Computed values

tetragonal (P42/nmc) Hf0.5Zr0.5O2 co-doped with Y on 12.5% and Ce on 6.25% of the cation sites, with compensating vacancies on 3.12% of the O sites, stress-free, one quasi-random Hf13Zr13Y4Ce2O62 cell by r2SCAN meta-GGA (remark: not checked against measurements; the tetragonal cell is distorted, and is tetragonal only on average; nearer to cubic than to tetragonal) → mean optical permittivity 4.91